- w-AlN, Sc-B pair (Sc(Al)–B(Al)), charge -1, spin 1/2, about C1 symmetry, nucleus: Al with 4 N at 1.88 to 1.90 Å, 5.31 Å from the atom with the most spin: DD-PBE0 on HSE06 geometries (remark: the isotropic part lacks core polarization) ²⁷Al Fermi contact coupling A_iso 53.6 MHz, ²⁷Al anisotropic hyperfine constant b (A∥ = a + 2b) 2.15 MHz
- α-Al2O3 (R-3c), interstitial Mo atom, charge +2, spin 1, about S6 symmetry, nucleus: Al with 6 O at 1.79 to 2.13 Å, 2.3 Å from the atom with the most spin, mean of 2 alike: HSE (remark: the isotropic part lacks core polarization) ²⁷Al Fermi contact coupling A_iso -19.7 MHz, ²⁷Al anisotropic hyperfine constant b (A∥ = a + 2b) 0.54 MHz